Computed values

Within PBEsol against the same mixture relaxed again, Au₁₂Pd₅Ba₂ [R3̄m] (compare: mixture) is found to have a PBEsol decomposition energy ΔE_decomp (compound minus competing-phase mixture) of 9 meV atom⁻¹.